Computed values

gas-phase reaction BH3(PMe3) → BH3 + PMe3 by PBE0-D3(BJ) → r(B-P), leaving ligand, reactant geometry 1.893 angstrom, total Wiberg-Mayer bond order to the leaving ligand 0.98, relaxed bond stiffness (inverse compliance) of the bond being cleaved 219 N/m, sum of Bader atomic charges over the leaving ligand in the reactant 0.12 e, vertical electronic dissociation energy (unrelaxed fragments) 262 kJ mol⁻¹